Q: What does RPBE at r2SCAN's lattice give for vanadium on the Si site next to a C antisite on the Si site in 4H-SiC (4H polytype, -1 charge state, C1 symmetry) (remark: the defect has a further local mode, which wasn't calculated)?
A: The mean distance from C to 2 C neighbours (for the defect's C, 96-site cell, one k-point) is 1.630 Å.